{"formula": "NbAl", "sg": "I41/amd", "xc": "DFT-PBEsol", "V/N [Å3/atom]": 16.5}
{"formula": "Al2AsBP2", "sg": "I-4m2", "xc": "DFT-PBEsol", "V/N [Å3/atom]": 18.0}